DFT results

Q: What does r²SCAN give for MnSc2HfS6 in R3?
A: The Mn spin moment magnitude (with SOC) is 4.30 μB.

Task: estimate the r²SCAN result for Ir$_5$Fe$_3$ in Cmmm, No. 65.
Answer: Fe spin moment magnitude (with SOC) 3.19 μB